{"formula": "Al3B4N7", "sg": "No. 160", "case": "-1% [11-20] uniaxial strain", "xc": "DFT (r2SCAN)", "mh* (harmonic average over directions) [m0]": 0.886, "strain-induced change in total energy [meV/atom]": 1.099, "uniaxial stress (+ tensile, − compressive) [GPa]": -4.199}